[MACE-MPA-0 (machine-learned potential)] SrHfP2O8 (space group P-3): c11 = -23.38 GPa, c12 = 265.3 GPa, c13 = 25.00 GPa, c33 = 69.93 GPa, c44 = -43.90 GPa